r²SCAN ΔSCF on r²SCAN+rVV10 geometries run on am-SiO2 with a surface OH concentration of 4.1 per nm², Si atom (in C2H8NOSi; bonded to H, O and N, and to O of the surface) of the adsorbed product of the step O-SiH(NMe2)2* + H2O → O-SiH(NMe2)(OH)* + HNMe2 (earlier: SiH(NMe2)3 binds at O-H and loses NMe2 as HNMe2), surface coverage 0.69 nm⁻² (remark: its lab check passed, but had no case like this; one small patch, and a learned potential made the glass; the surface is metastable, as it has a lower form; the product may have lower forms) finished: Si 2p3/2 XPS peak position on a binding-energy scale zeroed at the adsorbate-free surface's vacuum level and calibrated with one measured line = 107.52 eV, ΔBE(Si 2p3/2) vs. the substrate peak = -1.34 eV, initial-state contribution to the Si 2p3/2 core-level shift relative to the substrate peak = -1.44 eV, core-hole screening contribution to the Si 2p3/2 BE shift relative to the substrate signal = 0.10 eV
r²SCAN ΔSCF on r²SCAN+rVV10 geometries run on Si(100)-(2×1):H,NH2 with one of each on every dimer and all NH2 along the same edge of the row, surface Si atom (bonded to 3 Si, and to Cl of the adsorbate; 1.7 Å below the adsorbate-free surface's top heavy atom) beside reacted SiH2Cl2 (split into ClH4NSi (with NH2 from the slab, with no bond to the surface) and Cl (on Si)), surface coverage 0.85 nm⁻² (remark: its lab check passed, but had no case like this; other products may be lower) finished: Si 2p3/2 XPS peak position on a binding-energy scale zeroed at the adsorbate-free surface's vacuum level and calibrated with one measured line = 104.32 eV, ΔBE(Si 2p3/2) vs. the substrate peak = 1.07 eV, initial-state contribution to the Si 2p3/2 core-level shift relative to the substrate peak = 0.86 eV, core-hole screening contribution to the Si 2p3/2 BE shift relative to the substrate signal = 0.21 eV
PBEsol ΔSCF on r²SCAN+rVV10 geometries run on bare, unpassivated NiSi(010) (space group No. 62, Pnma setting, b shortest), surface Si atom (bonded to 4 Ni and Si, and to B of the adsorbate; 0.1 Å above the adsorbate-free surface's top heavy atom) beside reacted BCl3 (split into BCl2 (on Ni and Si) and Cl (on Si)), surface coverage 0.89 nm⁻² (remark: its lab check passed, but had no case like this; the thin slab distorts; the surface is metastable, as it has a lower form; other products may be lower) finished: Fermi-referenced Si 2p3/2 XPS binding energy calibrated to a single measured peak = 99.09 eV, ΔBE(Si 2p3/2) vs. the substrate peak = -0.67 eV